Computed values

Q: What does DFT-r2SCAN give for Cs$_{7}$Ag$_{4}$ in P3?
A: The formation energy is 0.03 eV/atom.

Task: estimate the r2SCAN+rVV10 result for Mg(XeF2)2(AsF6)2 in Pbam.
Answer: shear modulus 9 GPa and Young's modulus E 23 GPa

Task: estimate the DFT-r2SCAN result for Sc$_{4}$Hf$_{3}$O$_{12}$ in P$\bar{1}$.
Answer: D$_{calc}$ 6.83 g/cm³, decomposition energy ΔE$_{d}$ (compound minus competing phases) 15 meV atom⁻¹ and energy of cohesion 7.46 eV/atom

Task: estimate the DFT-r2SCAN result for PtN$_{2}$(201) in Pa$\bar{3}$ (remark: perhaps lowered by a distortion).
Answer: E$_{surf}$ 1.98 J/m^2

Q: What does DFT-HSE06 give for AcTaO$_{4}$ in Cmc2$_{1}$?
A: The calculated electronic band gap is 4.79 eV.

Task: estimate the DFT-r2SCAN result for MoRe$_{2}$B$_{6}$(100) in Cmcm.
Answer: E$_{surf}$ 3.62 J/m^2

Task: estimate the DFT-r2SCAN result for Sc$_{2}$AsSe in P6$_{3}$/mmc.
Answer: shear modulus 59 GPa and Young's modulus E 145 GPa

Task: estimate the DFT-HSE06 result for IrSnP in Pmn2$_{1}$.
Answer: formation energy -0.54 eV/atom

Task: estimate the r2SCAN+rVV10 result for HgIn$_{2}$Se$_{4}$(100) in Fd$\bar{3}$m.
Answer: E$_{surf}$ 0.45 J/m^2

Q: What does DFT-r2SCAN give for PbHf3O8 in P-4m2?
A: The m$_{e}$* is 0.65 m₀.

Q: What does r2SCAN+U give for MnV$_{5}$O$_{12}$ in P2/c?
A: The D$_{calc}$ is 4.63 g/cm³ and the decomposition energy ΔE$_{d}$ (compound minus competing phases) is 14 meV atom⁻¹.

Q: What does DFT-r2SCAN give for Rb$_{4}$SnO$_{4}$(101) in P$\bar{1}$?
A: The E$_{surf}$ is 0.33 J/m^2.

Task: estimate the strained cells' levels (r2SCAN, without spin-orbit coupling) result for TlNbSe3 in P21/c (temperature: 600, bands: hse06, carriers: electrons, doping: 19).
Answer: deformation potential constant E$_{1}$ for electrons 1.6 eV

Task: estimate the DFT-r2SCAN result for SrCuAl3 in I4mm (spin-orbit: if heavy).
Answer: minimum over directions of the phonon-limited resistivity ρ at 300 K (r2SCAN, with SOC correction if any) 10.49 μΩ·cm, ρ$_{max}$/ρ$_{min}$ over directions (r2SCAN, SOC-corrected where applicable) 1.12, ρ$_{ph}$(77 K) from Ziman's resistivity formula 1.40 μΩ·cm, phonon-limited TCR at 300 K (r2SCAN, including any SOC correction) 0.379 % per K, τ$_{Drude}$ (300 K, r2SCAN, SOC-corrected where applicable) 14.1 fs and Drude plasma energy at the r2SCAN level, with any correction for the spin-orbit interaction 5.65 eV

Experiment gives Al2TiO5 (Cmcm) a density of 3.7 g/cm³.
Task: estimate the DFT-r2SCAN result for Al$_{2}$TiO$_{5}$ in Pnma.
Answer: D$_{calc}$ 3.70 g/cm³, decomposition energy ΔE$_{d}$ (compound minus competing phases) 41 meV atom⁻¹ and energy of cohesion 6.53 eV/atom

Q: What does an optimally tuned hybrid with spin-orbit coupling give for VTcN$_{4}$H$_{4}$ in Pbcm?
A: The calculated electronic band gap is 1.74 eV.

Task: estimate the DFT-r2SCAN result for the (11-20) surface of TlPb2LaSnSe4S in R3m.
Answer: E$_{surf}$ 0.47 J/m^2

Q: What does DFT-r2SCAN give for hexagonal In<sub>2</sub>Au<sub>3</sub>Tb in P6<sub>3</sub>/mmc, hexagonal?
A: The avg. imaginary dielectric constant from band-to-band transitions (800–2500 nm) is 49.0, the average C$_{abs}$/V of a small sphere in water (λ = 700–1350 nm) is 2.7 μm² per μm³ and the average C$_{abs}$/V of a small sphere in water (λ = 400–700 nm) is 12.4 μm² per μm³.

Task: estimate the DFT-r2SCAN result for Ni2InAs in Pmmn.
Answer: D$_{calc}$ 8.27 g/cm³, decomposition energy ΔE$_{d}$ (compound minus competing phases) 3 meV atom⁻¹, energy of cohesion 3.92 eV/atom and electronic DOS g(E$_{F}$) 0.52 per eV per atom

Q: What does DFT-r2SCAN give for Ra$_{3}$SnS in Pnma?
A: The D$_{calc}$ is 5.97 g/cm³, the decomposition energy ΔE$_{d}$ (compound minus competing phases) is 31 meV atom⁻¹ and the energy of cohesion is 3.37 eV/atom.

Q: What does DFT-r2SCAN give for Rb$_{2}$O$_{2}$(031) in Immm?
A: The E$_{surf}$ is 0.27 J/m^2.

Q: What does r2SCAN+rVV10 give for TlGeO$_{3}$ in Pm$\bar{3}$m?
A: The calculated electronic band gap is 0.00 eV.

Task: estimate the r2SCAN0 result for Y$_{2}$W$_{3}$O$_{12}$ in P$\bar{1}$ (remark: without LO-TO splitting).
Answer: ω$_{max}$(Γ) 1046 cm⁻¹

Task: estimate the DFT-HSE06 result for wolframite-type ScNbO$_{4}$.
Answer: formation energy -3.22 eV/atom

Q: What does DFT-r2SCAN give for MnFe$_{6}$Co$_{2}$ in C2/m?
A: The formation energy is -0.05 eV/atom.

Q: What does DFT-r2SCAN give for NiCu2Zn in P4/mmm?
A: The shear modulus is 70 GPa and the Young's modulus E is 184 GPa.

Q: What does r2SCAN+U give for FePdPtTiO$_{6}$ in Cccm?
A: The mean atomic volume is 11.2 Å3/atom.

Q: What does DFT-r2SCAN give for TiWO4 in P21/m?
A: The magnetic moment per atom is 0.00 μB per atom.

Task: estimate the DFT-r2SCAN result for half-Heusler TiIrSn.
Answer: mean atomic volume 19.6 Å3/atom

Task: estimate the DFT-r2SCAN result for NaCoPtO4 in P4122.
Answer: mean atomic volume 11.2 Å3/atom

Task: estimate the DFT-HSE06 result for PbCN$_{2}$ in R$\bar{3}$m.
Answer: calculated direct gap E$_{g}$^dir 3.11 eV

Task: estimate the r2SCAN+rVV10 result for Cu2CdP8 in C2/c.
Answer: formation energy -0.03 eV/atom